First-principles data

When the recoil ejection of SiH from the surface of Si(100)-(2×1) where each dimer bears one OH on one atom and one H on the other, the OH all on the same side of the row (surface-normal impulse toward the vacuum on all of SiH, linked to the slab by 3 Si–Si bonds, its Si located 2.04 Å below the uppermost atom, 1.18 nm² cell at 0 K) is calculated with r²SCAN (remark: on a coarse k-mesh that may miss the band edges), the theoretical Eg (slab, before recoil) is 1.58 eV.

We ran r²SCAN on the recoil ejection of HfBr2 from the surface of (1̄11) facet of monoclinic HfO₂, bare before replacement of O by 2 Br at 5.3 nm⁻² (outward normal recoil direction for the entire HfBr₂ unit, held by 3 Hf-Br and 1 Hf-O bonds to the surface, Hf 2.07 Å below the uppermost atom, 1.31 nm² slab at 0 K) (remark: on a coarse k-mesh that may miss the band edges) and found that its theoretical Eg (slab, before recoil) is 3.23 eV.